First-principles data

Formula	Symmetry	Case	Functional	Result
tin oxide SnO2	Cmmm, no. 65	P_O (site 2 of 2), -2.4% equibiaxial strain parallel to (110), P doping level 25%	GGA-PBE	lattice constant a 6.688 Å; unit-cell edge length b 8.850 Å; c 3.165 Å; average nearest-neighbor distance at the 3-coordinate dopant site 2.675 Å; lattice volume change on a per-atom basis 27.36 %
scandium aluminum nitride Sc3AlN4	P4/mmm, no. 123	-	GGA-PBEsol	lattice constant a 3.116 Å; c 8.727 Å
eta2-AlCu	-	-	GGA-PBE	lattice constant a 12.10 Å; unit-cell edge length b 4.098 Å; c 6.923 Å
InGaSSe	-	free-standing 2D crystal	GGA-PBE	lattice constant a 3.848 Å; vertical height h between the lowest and highest atoms 5.043 Å
Rb3Mn2Cl7	I4/mmm	O substituting for Cl (site 3 of 3), 14.3% O	GGA-PBE	lattice constant a 5.153 Å; c 23.98 Å; average nearest-neighbor distance at the 2-coordinate dopant site 1.841 Å; lattice volume change on a per-atom basis -7.933 %
PtPdSi2	Pmc21	Sn substituting for Si (next to 2 Pd, 4 Pt and 2 Si), under +2.4% of biaxial strain in the (010) plane (on the ordered crystal's own axes), 12.5% Sn	GGA-PBE	lattice constant a 3.642 Å; unit-cell edge length b 6.100 Å; c 5.759 Å; average nearest-neighbor distance at the 8-coordinate dopant site 2.777 Å; lattice volume change on a per-atom basis 2.632 %
Al4Ga3P5As2	R3m, no. 160	-	GGA-PBEsol	lattice constant a 3.904 Å; c 66.87 Å
Cd2MgZnS3Te	Pm, no. 6	-	r²SCAN	lattice constant a 6.770 Å; unit-cell edge length b 4.189 Å; c 7.181 Å